HSE06 + SOC gives electrons in Hg4Te2SeS (space group I-42m) a highest power factor over relaxation time (300 K) of 0.93 ×10¹⁰ W/(m K² s), a highest power factor over relaxation time (600 K) of 2.4 ×10¹⁰ W/(m K² s) and a highest power factor over relaxation time (900 K) of 4.5 ×10¹⁰ W/(m K² s).
r2SCAN+rVV10 gives GaSnON (space group #29) (evaluated at temperature T = 600 K) a cubic forces at classical thermal displacements percent of harmonic of 22, a four phonon percent of heat carrying phonons scattering of 7 and a tunnelling percent of conductivity of 1.
DFT-HSE06 predicts that Cu2MnGeSe4 (space group #121) has an electronic permittivity of 7.98, a refractive index of 2.83, a birefringence of 0.130, a reflectance below the gap of 0.228 and an electronic polarisability of 29.8 Å³ per formula unit.
DFT-r2SCAN predicts that wurtz-stannite Cu2HgSiS4 (evaluated at temperature T = 300 K) has a cubic forces at classical thermal displacements percent of harmonic of 21, a four phonon percent of heat carrying phonons scattering of 23 and a tunnelling percent of conductivity of 9.
r2SCAN+U and HSE06 gives V2OF5 (space group #1) (remark: signs depend on the cell's orientation) a piezoelectric strain coefficient (d31) of -2.5 pC/N, a piezoelectric strain coefficient (d32) of -2.8 pC/N, a piezoelectric strain coefficient (d33) of 0.3 pC/N, a piezoelectric strain coefficient (d34) of -1.7 pC/N, a piezoelectric strain coefficient (d35) of 0.2 pC/N and a piezoelectric strain coefficient (d36) of 2.6 pC/N.
r2SCAN+rVV10 and r2SCAN gives Zn3InAlSe6 (space group #146) a largest longitudinal e of 0.16 C/m², a largest longitudinal d of 3.4 pC/N, a largest shear d of 6.2 pC/N, a size of hydrostatic d of 0.9 pC/N, a largest longitudinal g of 40.9 mV m/N and a largest thickness coupling k2 of 0.4 %.
r2SCAN+U gives HfMoO4 (space group #12) (evaluated at temperature T = 600 K) a median free path (heat carriers) of 19 nm, a median speed (heat carriers) of 3.4 km/s and a median lifetime (heat carriers) of 5.1 ps.
DFT-HSE06 gives electrons in Dy2NiAs2 (space group P63/mmc) a Seebeck coefficient at 600 K (doping 1e+18 per cm³) of -20 μV/K, a Seebeck coefficient at 600 K (doping 1e+19 per cm³) of -20 μV/K, a Seebeck coefficient at 600 K (doping 1e+20 per cm³) of -22 μV/K and a Seebeck coefficient at 600 K (doping 1e+21 per cm³) of -30 μV/K.